First-principles data

compound; system; theory; remark; result
surface reaction SiCl4(ads) → SiCl3(ads) + Cl(ads) on ScSi(010) with mixed Sc/Si termination (c < a < b); -; rev-vdW-DF2; "this method missed its lab check; it probably has a faster way to split; no saddle, as the path falls straight to the products; a reactant or product has no intact minimum"; highest energy on the proposed pathway, relative to the vapor-phase reactant -0.44 eV
reaction I2* → 2 I* on Mo/Si-terminated tetragonal MoSi2(110); -; r2SCAN+rVV10//rev-vdW-DF2; "the same calculation in rev-vdW-DF2 missed its lab check; no saddle, as the path falls straight to the products; a reactant or product has no intact minimum"; highest energy on the proposed pathway, relative to the vapor-phase reactant -1.65 eV
the reaction NiCp(NO)* → Ni(Cp)* + NO* on Al-terminated NiAl(100); -; rev-vdW-DF2; "this method missed its lab check; it probably has a faster way to split; no saddle, as the path falls straight to the products"; highest energy on the proposed pathway, relative to the vapor-phase reactant -3.81 eV
O3* → O2* + O* on Ir(100); -; optB88-vdW//rev-vdW-DF2; "the same calculation in rev-vdW-DF2 missed its lab check; it probably has a faster way to split; no saddle, as the path falls straight to the products; a reactant or product has no intact minimum"; highest energy on the proposed pathway, relative to the vapor-phase reactant -3.10 eV
reaction O3* → O2* + O* on Ru(10-15) precovered with 0.6 p-cymene per nm²; 1.69 nm² cell, cymene: p-cymene; optB88-vdW//rev-vdW-DF2; "the same calculation in rev-vdW-DF2 missed its lab check on clean surfaces' barriers; the search may have missed a lower arrangement of the layer; no saddle, as the path falls straight to the products; a reactant or product has no intact minimum"; highest energy on the proposed pathway, relative to the vapor-phase reactant -4.07 eV
reaction Al(CH3CH(CH2)CH3)3* → Al(CH3CH(CH2)CH3)2* + CH3CH(CH2)CH3* on Al-terminated θ-CuAl2(001); -; RPBE//rev-vdW-DF2; no saddle, as the path falls straight to the products; highest energy on the proposed pathway, relative to the vapor-phase reactant 0.78 eV
the reaction SiH3N(CH3)2* → N(CH3)2* + SiH3* on Ru/Si-terminated CsCl-type RuSi(110) precovered with 6.2 CO per nm²; 0.97 nm² cell; r2SCAN+rVV10//rev-vdW-DF2; "the same calculation in rev-vdW-DF2 missed its lab check on clean surfaces' barriers; the surface itself rearranges; no saddle was found on the path"; "highest energy on the proposed pathway, relative to the vapor-phase reactant -1.10 eV; shift in the gas-referenced energy maximum of the proposed path relative to the clean surface 0.07 eV"
RhCl(PF3)2(a) → RhCl(PF3)(a) + PF3(a) on silicon-precovered rhodium (211) at 4.5 Si nm⁻²; 1.78 nm² of surface per periodic cell; RPBE//rev-vdW-DF2; "no saddle, as the path falls straight to the products; further bonds break past the saddle"; highest energy on the proposed pathway, relative to the vapor-phase reactant -2.25 eV
reaction Mo(CH2CHCH2)Cp(CO)2* → Mo(CH2CHCH2)Cp(CO)* + CO* on Mo(110) precovered with 11.4 H per nm²; 1.75 nm² of surface per periodic cell; rev-vdW-DF2; "this method missed its lab check on clean surfaces' barriers; the barrier may be far too high, as the top wasn't joined to the reactant; no saddle, as the path falls straight to the products"; highest energy on the proposed pathway, relative to the vapor-phase reactant -2.78 eV
Ru(CO)5* dissociation to Ru(CO)4* and CO* on the Al-terminated RuAl(100) surface at a precoverage of 22.3 Ru nm⁻²; 1.61 nm² of surface per periodic cell; rev-vdW-DF2; "this method missed its lab check on clean surfaces' barriers; the program warned about an electronic state; the search may have missed a lower arrangement of the layer; no saddle was found on the path"; "highest energy on the proposed pathway, relative to the vapor-phase reactant -5.75 eV; shift in the gas-referenced energy maximum of the proposed path relative to the clean surface -3.85 eV"
SiH3CH3(ads) → SiH2CH3(ads) + H(ads) on Si-terminated NbSi2(10-12), CH3O-precovered at 7.8 nm⁻²; 1.53 nm² of surface per periodic cell; rev-vdW-DF2; "this method missed its lab check on clean surfaces' barriers; the surface itself rearranges; the layer rearranges into a higher form than its reference, and a lower one may exist; the barrier may be far too high, as the top wasn't joined to the reactant; no saddle, as the path falls straight to the products"; highest energy on the proposed pathway, relative to the vapor-phase reactant 0.89 eV
the reaction AlH(CH3)2* → Al(CH3)2* + H* on Al-terminated γ-TiAl(110) precovered with 3.7 CH3CH(CH3)O per nm²; 1.37 nm² cell; optB88-vdW//rev-vdW-DF2; "the same calculation in rev-vdW-DF2 missed its lab check on clean surfaces' barriers; the layer rearranges into a higher form than its reference, and a lower one may exist; the search may have missed a lower arrangement of the layer; the barrier may be far too high, as the top wasn't joined to the reactant; any barrier to entering the layer is left out; no saddle, as the path falls straight to the products; further bonds break past the saddle"; highest energy on the proposed pathway, relative to the vapor-phase reactant -0.86 eV
reaction SiH3N(CH3)2* → N(CH3)2* + SiH3* on Si-terminated C54-TiSi2(111) precovered with 8.8 CH3 per nm²; 1.36 nm² of surface per periodic cell; rev-vdW-DF2; "this method missed its lab check on clean surfaces' barriers; the barrier may be far too high, as the path may not begin at the reactant's lowest pose; the surface itself rearranges; the layer rearranges into a higher form than its reference, and a lower one may exist; may include a further rebuilding of the surface; the barrier may be far too high, as the top wasn't joined to the reactant; no saddle, as the path falls straight to the products"; highest energy on the proposed pathway, relative to the vapor-phase reactant 1.79 eV
decomposition of surface-bound Si2H6 to surface-bound SiH3SiH2 and H on Si-terminated PtSi(011) (b < a < c) bearing an Pt precoverage of 17.7 per nm²; 1.58 nm² of surface per periodic cell; rev-vdW-DF2; "this method missed its lab check on clean surfaces' barriers; no saddle, as the path falls straight to the products; a reactant or product has no intact minimum"; highest energy on the proposed pathway, relative to the vapor-phase reactant -0.26 eV
reaction O2* → 2 O* on Al-terminated D023-ZrAl3(110); -; RPBE//rev-vdW-DF2; "it probably has a faster way to split; no saddle, as the path falls straight to the products; a reactant or product has no intact minimum"; highest energy on the proposed pathway, relative to the vapor-phase reactant -2.61 eV
reaction Ni(CH2CHCH2)2* → Ni(CH2CHCH2)* + CH2CHCH2* on Ni-terminated δ-Ni2Si(100) (axes b < a < c) precovered with 22.9 Ni per nm²; 1.05 nm² of surface per periodic cell; RPBE//rev-vdW-DF2; no saddle, as the path falls straight to the products; highest energy on the proposed pathway, relative to the vapor-phase reactant -1.65 eV